First-principles data

substitutional Ag at the Ti site 4.7 Å below the Si-terminated C54-TiSi2(111) surface, axes a < b < c; BEEF-vdW on rescaled rev-vdW-DF2 geometries (remark: the same calculation in rev-vdW-DF2 missed its lab check on pure metals; the clean surface is partly reconstructed); substitutional formation energy E_form (Ag supplied by solid silver, Ti removed to solid titanium) 3.62 eV
CoAl(110) slab with one Mg atom substituted at the Al site 4.1 Å below its Al/Co-terminated surface; rev-vdW-DF2 (remark: this method missed its lab check on pure metals); substitutional formation energy E_form (Mg supplied by solid magnesium, Al removed to solid aluminum) 1.47 eV
Zr_Al in the topmost plane of θ-CuAl2(001) (Al termination); r2SCAN+rVV10 on rescaled rev-vdW-DF2 geometries (remark: the same calculation in rev-vdW-DF2 missed its lab check on pure metals); substitutional formation energy E_form (Zr supplied by solid zirconium, Al removed to solid aluminum) -0.32 eV; E_seg (vs. equivalent site 4.7 Å deep, negative when this site is preferred) 0.30 eV
Nb(110) with one top-layer Nb atom replaced by Hf; rev-vdW-DF2 (remark: this method missed its lab check on pure metals); substitutional formation energy E_form (Hf supplied by solid hafnium, Nb removed to solid niobium) -0.19 eV; E_seg (vs. equivalent site 4.6 Å deep, negative when this site is preferred) -0.41 eV
Ti in place of one Ru atom in the top plane of the Ru(0001) surface; rev-vdW-DF2 (remark: this method missed its lab check on pure metals); substitutional formation energy E_form (Ti supplied by solid titanium, Ru removed to solid ruthenium) -1.46 eV; E_seg (vs. equivalent site 4.2 Å deep, negative when this site is preferred) -0.49 eV
Ni in place of one Si atom 3.1 Å below the Ni-terminated δ-Ni2Si(100) surface, axes b < a < c; RPBE on rescaled rev-vdW-DF2 geometries (remark: the same calculation in rev-vdW-DF2 missed its lab check on pure metals; the clean slab may be magnetic); ΔE_subst with ferromagnetic Ni(s) as source and Si(s) as sink 1.98 eV
Sb on Zr's site in amorphous Zr61Ni39, mean over sites; PBEsol on r2SCAN geometries (remark: not checked against measurements; a learned potential made the glass; only 2 sites gave a value); substitutional formation energy referenced to bulk Sb and bulk Zr -0.77 eV
Ag substituting for one Si atom 4.2 Å beneath the Ru/Si-terminated (110) surface of CsCl-type RuSi; BEEF-vdW on rescaled rev-vdW-DF2 geometries (remark: the same calculation in rev-vdW-DF2 missed its lab check on pure metals); substitutional formation energy E_form (Ag supplied by solid silver, Si removed to solid silicon) 2.94 eV
W_Rh in RhSi(011) (structure type MnP, Si termination, depth 0.8 Å), axes b < a < c; BEEF-vdW on rescaled rev-vdW-DF2 geometries (remark: the same calculation in rev-vdW-DF2 missed its lab check on pure metals); substitutional formation energy E_form (W supplied by solid tungsten, Rh removed to solid rhodium) 2.88 eV; E_seg (vs. equivalent site 3.3 Å deep, negative when this site is preferred) 0.51 eV
Al-terminated RuAl(100) surface with one Al atom at 5.8 Å depth replaced by As; r2SCAN+rVV10 on rescaled rev-vdW-DF2 geometries (remark: the same calculation in rev-vdW-DF2 missed its lab check on pure metals); E_subst for As replacing Al, with μ(As) = E(AsH3, gas) − (3/2)E(H2, gas) and μ(Al) = E(solid Al) per atom -0.06 eV
substitutional P at a top-layer Si site of the Si-terminated NbSi2(10-12) surface; BEEF-vdW on rescaled rev-vdW-DF2 geometries (remark: the same calculation in rev-vdW-DF2 missed its lab check on pure metals); E_subst for P replacing Si, with μ(P) = E(PH3, gas) − (3/2)E(H2, gas) and μ(Si) = E(solid Si) per atom -1.09 eV; E_seg (vs. equivalent site 4.1 Å deep, negative when this site is preferred) -0.76 eV
S in place of one Rh atom 0.2 Å below the Al/Rh-terminated RhAl(110) surface, S relaxes off the site; r2SCAN+rVV10 on rescaled rev-vdW-DF2 geometries (remark: the same calculation in rev-vdW-DF2 missed its lab check on pure metals; metastable, as the impurity lies lower away from the site); energy to replace one rhodium atom with sulfur, using gaseous H2S minus H2 as the source and solid rhodium as the sink 0.35 eV; E_seg (vs. equivalent site 4.3 Å deep, negative when this site is preferred) -3.83 eV
Sb in place of one Al atom 4.7 Å below the Al(111) surface; rev-vdW-DF2 (remark: this method missed its lab check on pure metals); E_subst for Sb replacing Al, with μ(Sb) = E(SbH3, gas) − (3/2)E(H2, gas) and μ(Al) = E(solid Al) per atom -0.46 eV
Ir atom occupying an Ni site in amorphous Ni55W45, mean over sites; PBEsol on r2SCAN geometries (remark: not checked against measurements; a learned potential made the glass); substitutional formation energy referenced to bulk Ir and bulk Ni -0.11 eV
Au atom occupying an W site in amorphous W2C, mean over sites; DFT-r2SCAN (remark: not checked against measurements; a learned potential made the glass); substitutional formation energy referenced to bulk Au and bulk W 1.53 eV
γ-TiAl(110) slab with one Sn-for-Al substitution 5.5 Å from its Al-terminated surface, indices of the four-atom cell; BEEF-vdW on rescaled rev-vdW-DF2 geometries (remark: the same calculation in rev-vdW-DF2 missed its lab check on pure metals); Sn-for-Al substitution energy vs. α-Sn(s) and Al(s) 0.45 eV